formula & symmetry & system & method & strain-induced change in total energy [meV atom⁻¹] & avg. in-plane stress (+ = tension) [GPa] \\
\hline
AlIn2P3 & C2/m, No. 12 & +0.75% biaxial strain in the (001) plane & PET-OMAD-S (machine-learned potential) & 1.036 & 1.090 \\